According to HSE06-D3(BJ) on r²SCAN+rVV10 geometries, h-BN monolayer (free-standing) with a four-atom hole from one N and its three neighbours, 6 rim atoms each holding one H, plus one Cl atom (remark: r2SCAN+rVV10 missed the one such barrier measured; the atom probably desorbs more easily than it passes; partly strain, at r2SCAN+rVV10's lattice constant) has a ΔE‡ for passage through the sheet (from the landing site) of 1.37 eV.

According to rev-vdW-DF2 on r²SCAN+rVV10 geometries, one H atom on free-standing graphene with a six-atom hole (one ring) whose 6 rim atoms each carry one H (remark: r2SCAN+rVV10 missed the one such barrier measured; changing places with one of the sheet's atoms may be far easier; changing places with one of the sheet's atoms is probably far easier; partly strain, at r2SCAN+rVV10's lattice constant) has a ΔE‡ for passage through the sheet (from the landing site) of 2.15 eV, an energy at the permeation saddle point (free-atom limit taken as zero) of 0.11 eV, an energy at the penetration saddle point, ½ H₂ reference of 2.53 eV and a ΔE_TS (permeation, pristine-sheet adatom reference) of 1.06 eV.

According to HSE06-D3(BJ) on r²SCAN+rVV10 geometries, one nitrogen atom on free-standing monolayer hexagonal BN with a 21.8° tilt boundary made of pentagons and heptagons, with B–B bonds (the relaxed defect's two sides differ, and one is called the upper) (remark: r2SCAN+rVV10 missed the one such barrier measured; bonds of the sheet break open; only between two bound sites, not for getting free; leaving the opening costs more; changing places with one of the sheet's atoms may be far easier; partly strain, at r2SCAN+rVV10's lattice constant) has a barrier to pass through the sheet from where it lands, from above of 3.00 eV and a barrier to pass through the sheet from where it lands, from below of 2.14 eV.

According to RPBE on r²SCAN+rVV10 geometries, single Cd atom on freestanding 1T-SnS₂ monolayer with one S vacancy in the top S layer (remark: not checked against measurements; may not be converged; a trap on the path costs more to leave; from below, a trap on the path costs more to leave) has a penetration barrier from above, relative to the landing site of 0.69 eV and a penetration barrier from below, relative to the landing site of 0.56 eV.

According to r²SCAN+rVV10, one Ca atom on unsupported 1H-MoS₂ monolayer with three S columns removed around a single ring (remark: not checked against measurements) has an E_b for penetration through the sheet, from the landing site of 2.96 eV.

At the rev-vdW-DF2 on r²SCAN+rVV10 geometries level, a single S atom on pristine freestanding graphene (remark: r2SCAN+rVV10 missed the one such barrier measured; bonds of the sheet break open; the atom probably desorbs more easily than it passes; partly strain, at r2SCAN+rVV10's lattice constant) shows a ΔE‡ for passage through the sheet (from the landing site) of 9.20 eV.

According to RPBE-D3(0) on r²SCAN+rVV10 geometries, one Se atom on free-standing graphene with a divacancy rebuilt as three pentagons and three heptagons (remark: r2SCAN+rVV10 missed the one such barrier measured; bonds of the sheet break open; the atom probably desorbs more easily than it passes; partly strain, at r2SCAN+rVV10's lattice constant) has a ΔE‡ for passage through the sheet (from the landing site) of 4.90 eV.

At the r²SCAN+rVV10 level, Na single atom on defective free-standing 1H-MoSe₂ monolayer with a seven-atom vacancy (1 Mo + its 6 Se neighbours) (remark: not checked against measurements; the empty opening is metastable; leaving the opening costs more) shows an E_b for penetration through the sheet, from the landing site of 0.34 eV and a penetration barrier through the sheet from the most stable site of 0.36 eV.

According to RPBE on r²SCAN+rVV10 geometries, one zirconium atom on an unsupported GaSe monolayer with one selenium vacancy on the upper side (remark: not checked against measurements; a trap on the path costs more to leave; from below, a trap on the path costs more to leave; assumes that the spin changes freely) has a penetration barrier from above, relative to the landing site of 2.09 eV and a penetration barrier from below, relative to the landing site of 0.26 eV.

At the HSE06-D3(BJ) on r²SCAN+rVV10 geometries level, a single silicon atom on an unsupported h-BN monolayer missing one boron atom (remark: r2SCAN+rVV10 missed the one such barrier measured; only between two bound sites, not for getting free; leaving the opening costs more; partly strain, at r2SCAN+rVV10's lattice constant) shows a ΔE‡ for passage through the sheet (from the landing site) of 2.33 eV.

At the rev-vdW-DF2 on r²SCAN+rVV10 geometries level, a lone silver (Ag) atom on free-standing pristine monolayer 1H-WSe₂, lattice stretched 4% in both in-plane directions (remark: not checked against measurements) shows an E_b for penetration through the sheet, from the landing site of 2.54 eV.

At the rev-vdW-DF2 on r²SCAN+rVV10 geometries level, one Sr atom on free-standing monolayer 1T-TiS2 with one S vacancy in the upper face (remark: not checked against measurements) shows a penetration barrier from above, relative to the landing site of 2.90 eV and a penetration barrier from below, relative to the landing site of 3.01 eV.

At the HSE06+rVV10 on r²SCAN+rVV10 geometries level, single Sc atom on freestanding 1T-TiS₂ monolayer with one S vacancy in the top S layer (remark: not checked against measurements; a trap on the path costs more to leave) shows a penetration barrier from above, relative to the landing site of 1.30 eV and a penetration barrier from below, relative to the landing site of 1.82 eV.

At the HSE06+rVV10 on r²SCAN+rVV10 geometries level, single Cs atom on freestanding 1T-HfS₂ monolayer with one S vacancy in the top S layer (remark: not checked against measurements; may not be converged) shows a penetration barrier from above, relative to the landing site of 6.04 eV and a penetration barrier from below, relative to the landing site of 5.83 eV.

At the rev-vdW-DF2 on r²SCAN+rVV10 geometries level, one Cs atom on free-standing monolayer 1H-WS2 with a vacancy of one W and all its six S neighbours (remark: not checked against measurements; the empty opening is metastable; leaving the opening costs more) shows an E_b for penetration through the sheet, from the landing site of 1.67 eV.